According to MACE-MPA-0 (machine-learned potential), In8As7Sb (space group I-42m) has a lowest Γ-point phonon frequency excluding acoustic modes (imaginary reported as negative) of 45.44 cm^-1.
At the hybrid DFT (HSE06) level, TaRuCoGa (space group P-43m) (remark: doubtful: it includes the strain energy of another functional's geometry) shows an E<sub>form</sub> of -0.6 eV per atom.